Calculated properties

Ca$_2$Ir$_2$Al in Immm, -1.5% uniaxial strain along [001] | DFT (r2SCAN) | maximum first-shell Ir–neighbour separation r$_{max}$: 2.611 angstrom | mean transverse normal strain: 0.295 %
Co$_2$Ag$_2$Ir$_3$ in Cm, -0.8% biaxial strain in the (001) plane | DFT-PBEsol | maximum first-shell Ir–neighbour separation r$_{max}$: 3.167 angstrom | strain component in the direction normal to (001): 0.875 %
ZrTiIr in Imma, +1% biaxial strain in the (001) plane | DFT (r2SCAN) | maximum first-shell Ir–neighbour separation r$_{max}$: 3.193 angstrom | strain component in the direction normal to (001): -0.959 %
LaYIr$_2$Zn in Pmmn | DFT (r2SCAN) | maximum first-shell Ir–neighbour separation r$_{max}$: 3.096 angstrom
W$_4$Ir$_2$PtAg in Pmm2, +1% biaxial strain in the (001) plane | DFT (r2SCAN) | maximum first-shell Ir–neighbour separation r$_{max}$: 2.840 angstrom | strain component in the direction normal to (001): -0.705 %
MoIr in Pnma, -1% uniaxial strain along [001] | DFT (r2SCAN) | maximum first-shell Ir–neighbour separation r$_{max}$: 2.811 angstrom | mean transverse normal strain: 0.278 %
Co$_3$Ir$_2$Si$_5$ in C2/m, +1.6% uniaxial strain along [100] | DFT (r2SCAN) | maximum first-shell Ir–neighbour separation r$_{max}$: 2.827 angstrom | mean transverse normal strain: -0.621 %
WMoIr2Co4 in Amm2, -0.5% isotropic strain within the (001) plane | DFT-PBEsol | maximum first-shell Ir–neighbour separation r$_{max}$: 2.692 angstrom | strain component in the direction normal to (001): 0.382 %
Nb$_5$Ir$_7$ in Pmm2, -2.4% uniaxial strain along [010] | DFT (r2SCAN) | maximum first-shell Ir–neighbour separation r$_{max}$: 2.887 angstrom | mean transverse normal strain: 0.755 %
MnP-type IrSi in Pnma | DFT (r2SCAN) | maximum first-shell Ir–neighbour separation r$_{max}$: 2.555 angstrom
CaMg$_2$Ir in Cmcm, +0.5% biaxial strain in the (001) plane | DFT (r2SCAN) | maximum first-shell Ir–neighbour separation r$_{max}$: 3.063 angstrom | strain component in the direction normal to (001): -0.400 %
Sc$_3$Mn$_2$IrSnGe$_2$ in Amm2, +3% uniaxial strain along [010] | DFT-PBEsol | maximum first-shell Ir–neighbour separation r$_{max}$: 2.818 angstrom | mean transverse normal strain: -0.738 %
SrMnIrAs2 in F222, +1.6% uniaxial strain along [001] | DFT-PBEsol | maximum first-shell Ir–neighbour separation r$_{max}$: 2.440 angstrom | mean transverse normal strain: -0.506 %
IrN2 in P21/c, +1% uniaxial strain along [010] | hybrid DFT (HSE06) | maximum first-shell Ir–neighbour separation r$_{max}$: 2.130 angstrom | mean transverse normal strain: -0.115 %
Ru$_2$Ir$_3$Co in Amm2 | DFT-PBEsol | maximum first-shell Ir–neighbour separation r$_{max}$: 2.754 angstrom
B19 WIr in Pmma, +2.4% uniaxial strain along [001] | DFT (r2SCAN) | maximum first-shell Ir–neighbour separation r$_{max}$: 2.856 angstrom | mean transverse normal strain: -0.551 %
Y$_7$Ir$_2$Te$_2$ in Imm2, +1% biaxial strain in the (010) plane | DFT (r2SCAN) | maximum first-shell Ir–neighbour separation r$_{max}$: 3.119 angstrom | strain component in the direction normal to (010): -0.881 %
IrCo$_6$Ni$_5$ in Cmmm, +1.5% uniaxial strain along [001] | DFT (r2SCAN) | maximum first-shell Ir–neighbour separation r$_{max}$: 2.587 angstrom | mean transverse normal strain: -0.476 %
CaIrPb$_2$ in Cmcm, -1% biaxial strain in the (001) plane | DFT (r2SCAN) | maximum first-shell Ir–neighbour separation r$_{max}$: 3.216 angstrom | strain component in the direction normal to (001): 1.371 %
Nb$_2$CoIr in Pmn2$_1$, -1.5% biaxial strain in the (010) plane | DFT (r2SCAN) | maximum first-shell Ir–neighbour separation r$_{max}$: 3.642 angstrom | strain component in the direction normal to (010): 3.974 %
iridium tetrafluoride in Fdd2, +1% biaxial strain in the (100) plane | DFT (r2SCAN) | maximum first-shell Ir–neighbour separation r$_{max}$: 2.023 angstrom | strain component in the direction normal to (100): -1.019 %
K$_2$BaIrO$_5$ in Immm, at 6 GPa | DFT (r2SCAN) | maximum first-shell Ir–neighbour separation r$_{max}$: 1.936 angstrom | volume strain ε$_V$: -6.348 %
Sr$_2$IrPtGa$_4$ in Amm2 | DFT (r2SCAN) | maximum first-shell Ir–neighbour separation r$_{max}$: 2.557 angstrom
Hf2Ir3Ni3 in Pmmm | DFT (r2SCAN) | maximum first-shell Ir–neighbour separation r$_{max}$: 2.730 angstrom